hP12-WB2 (space group P63/mmc), neutral B vacancy (site 2 of 3), 48-atom cell, B-rich; DFT-PBE (remark: doubtful: it includes the strain energy of another functional's geometry); formation energy: -0.65 eV